DFT results

1. SnS2, sheet: DFT-PBEsol calculated smallest direct gap 1.798 eV
2. Mg2TeO5 (#15): DFT-r2SCAN average electron effective mass 0.46 m_0
3. ScCu2TaO6 (#146): DFT-r2SCAN (remark: doubtful; without LO-TO splitting) top zone-centre optical mode 763 cm-1
4. MnNi5 (P-62m), -0.75% biaxial strain in the (0001) plane: mBEEF density of states within about 0.2 eV of the Fermi energy 0.737 states/eV per atom, electron spin polarization in an energy window around E_F -59.82 %, highest spin magnetic moment among all atomic sites 3.583 μ_B
5. BaSrNb4O12 (#10), (100) in-plane biaxial strain of +1.2%: DFT-PBEsol volume per atom 14 A^3/atom
6. Pb2P2O7 (C2/m): DFT-r2SCAN mean distance d_avg of the 6 nearest atoms from the Pb site 2.544 angstrom
7. TiVO4 (#113): DFT-PBEsol density of states within about 0.4 eV of the Fermi energy 0.405 states/eV per atom, electron spin polarization in an energy window around E_F 79.23 %, highest spin magnetic moment among all atomic sites 0.925 μ_B, total-energy difference E − E(ordered I41md) 3.680 meV atom⁻¹
8. Ge2Bi2Te5 (P1), P1 order with 56% unlike pairs: DFT-PBEsol calculated E_gap 0.3 eV
9. Zr2Co2Ni (#71), (001) in-plane biaxial strain of +0.8%: DFT-PBEsol volume per atom 15 A^3/atom
10. Sc2O (#141): DFT-PBEsol density of states within about 0.2 eV of the Fermi energy 0.766 states/eV per atom
11. InB3N4 (Cm): rev-vdW-DF2 (remark: doubtful: the gap is so narrow that the bands may be inverted) direction-averaged hole mass m_h (harmonic mean) 0.357 m_0
12. SnGe3Si10 (#160): GFN1-xTB (tight binding) density of states within about 0.4 eV of the Fermi energy 0.099 states/eV per atom
13. Mo4V5CrCo2 (#12): mBEEF (remark: doubtful: it includes the strain energy of another functional's geometry) formation energy 0.1 eV/atom
14. FeNiAu2 (#99): PBEsol+SOC density of states within about 0.2 eV of the Fermi energy 0.825 states/eV per atom, highest spin magnetic moment among all atomic sites 2.799 μ_B, maximum magnitude of the site-projected orbital moment 0.062 μ_B
15. PbGeAs2 (#43): N12 (remark: doubtful: it relaxed to a cell whose proportions differ from the given one's by over 8%) formation energy 0.1 eV/atom
16. In4AlPSb4 (#160): DFT-r2SCAN volume per atom 32 A^3/atom